{"formula": "cubic TmFeRh2", "sg": "Fm-3m", "xc": "DFT (r2SCAN)", "formation energy [eV/atom]": -0.54}